First-principles data

SrRuTeO6 in P312
functional: MACE-MPA-0+D3(BJ) (machine-learned potential)
elastic stiffness coefficient c44: 36.78 GPa
Poisson's ratio (Voigt–Reuss–Hill average): 0.307
polycrystalline longitudinal elastic wave velocity vl: 5.125 km s⁻¹
isotropic aggregate VS: 2.706 km s⁻¹
θD from the mean sound velocity: 369.9 K

BaEu4Na in P4/mmm
functional: PET-OMat-S (machine-learned potential)
elastic stiffness coefficient c44: 11.38 GPa
Poisson's ratio (Voigt–Reuss–Hill average): 0.297
polycrystalline longitudinal elastic wave velocity vl: 2.055 km s⁻¹
isotropic aggregate VS: 1.103 km s⁻¹
θD from the mean sound velocity: 102.2 K

Zn2Hg2S3Se in P3m1
functional: PET-OMat-S (machine-learned potential)
elastic stiffness coefficient c44: 16.23 GPa
Poisson's ratio (Voigt–Reuss–Hill average): 0.339
polycrystalline longitudinal elastic wave velocity vl: 3.625 km s⁻¹
isotropic aggregate VS: 1.790 km s⁻¹
θD from the mean sound velocity: 206.5 K

MnTi3Mo2 in R-3m
functional: HSE
elastic stiffness coefficient c44: 85.64 GPa
Poisson's ratio (Voigt–Reuss–Hill average): 0.284
polycrystalline longitudinal elastic wave velocity vl: 6.422 km s⁻¹
isotropic aggregate VS: 3.528 km s⁻¹
θD from the mean sound velocity: 473.7 K